- Mn1 Si2 Y2 in C2/m, no. 12: DFT-r2SCAN largest atomic magnetic moment 3.47 μB, magnetic polarization J 0.00 T, abs((N_↑ − N_↓)/(N_↑ + N_↓)) at EF 0.0 %, ferromagnetic stabilization energy relative to the lowest competing magnetic order -146 meV per magnetic atom